Calculated properties

We ran PET-OMAD-S (machine-learned potential) on Ba2CaB2Se6 [C2/m] and found that its Debye temperature from elastic constants is 198.1 K.

We ran DFT-PBEsol on CsLaTe2 [R-3m] and found that its Debye temperature from elastic constants is 158.1 K.